Simulation summary

Q: What does HSE06 give for the (11-20) surface of hexagonal MnCo3 in P-6m2 (3.7 Å thick film) (remark: doubtful: the cells may differ in a second way, such as a distortion that only some of them made, so their differences needn't come from the stated change)?
A: The electron work function is 3.81 eV.

Task: estimate the rVV10 result for an isolated sheet of orthorhombic WReSe4 in Pmmn (thickness 1 layer).
Answer: calculated band gap 0.00 eV

Task: estimate the r2SCAN+D3(BJ)-ATM result for a neutral S vacancy (site 4 of 4) in a sheet of ScPS4 (36-atom cell) (remark: doubtful).
Answer: EA 4.53 eV

Task: estimate the HSE06 result for rhombohedral Sc4Pd2CuGa in R-3m.
Answer: electronic density of states near the Fermi level (within about 0.4 eV) 0.477 states/eV per atom

Q: What does MS0 give for an isolated sheet of tetragonal Ni5GaSe2 in I4/mmm (2-layer-thick film)?
A: The calculated band gap is 0.00 eV.

Task: estimate the r²SCAN result for the Hg_Na defect in orthorhombic Na2ZnSn2S6 in Fdd2 (sublattice concentration 1/8).
Answer: total spin magnetic moment of the cell 1 μB and maximum spin magnetic moment on a single atom 0.320 μB

Q: What does r²SCAN give for the Cd_Au defect in tetragonal CuAuO2 in I4122 (sublattice concentration 1/8)?
A: The electronic density of states near the Fermi level (within about 0.4 eV) is 0.451 states/eV per atom.

Q: What does PBEsol give for the (110) surface of orthorhombic Ba3Au in Cmcm (8.4 Å thick film)?
A: The electronic density of states near the Fermi level (within about 0.2 eV) is 1.425 states/eV per atom.

Task: estimate the HSE06 result for the (10-11) surface of rhombohedral ScInO in R-3m (11.8 Å thick film).
Answer: electron work function 3.40 eV

Q: What does mBEEF give for the v_Se (q = 0) defect (site 2 of 9) in triclinic Hf4TaSSe9 in P1 (30 atoms/cell)?
A: The electronic density of states near the Fermi level (within about 0.4 eV) is 0.307 states/eV per atom.

Task: estimate the HSE06 result for the (10-10) surface of La3MnGa3Ge2 in P-62m (6.2 Å film) (remark: not the ground state; doubtful).
Answer: electron work function 2.82 eV

Q: What does vdW-DF-C09 give for the (010) surface of monoclinic La3RuSn in P21/m (3.6 Å thick film)?
A: The electron work function is 1.53 eV.

Q: What does HSE06 give for the (100) surface of CsAgBr2 in P4/nmm (10.4 Å film)?
A: The ionisation energy is 6.16 eV.

Q: What does r²SCAN give for the v_N (q = 0) defect (site 5 of 6) in trigonal HfTi4NbN6 in P3m1 (48 atoms/cell)?
A: The mean outward displacement of first-shell atoms from the defect site is 0.001 Å and the largest host-atom relaxation distance is 0.048 Å.

Q: What does rVV10 give for a sheet of WMoS2Se2 in P2/m (3 layers) (remark: doubtful)?
A: The EA is 4.71 eV.

Q: What does PBEsol give for the Y_Ba defect in orthorhombic Ba2Au3SnSb4 in C222 (sublattice concentration 1/6)?
A: The substitution energy E_sub is 0.86 eV.